{"compound": "MgZn2O3", "space_group": "Imm2", "method": "r2SCAN", "remark": "signs depend on the cell's orientation", "electronic contribution to the Pockels coefficient r42 [pm/V]": -1.54, "electronic contribution to the Pockels coefficient r51 [pm/V]": 1.65, "electronic contribution to the Pockels coefficient r23 [pm/V]": -1.53, "electronic contribution to the Pockels coefficient r13 [pm/V]": 1.61, "electronic contribution to the Pockels coefficient r33 [pm/V]": 0.11}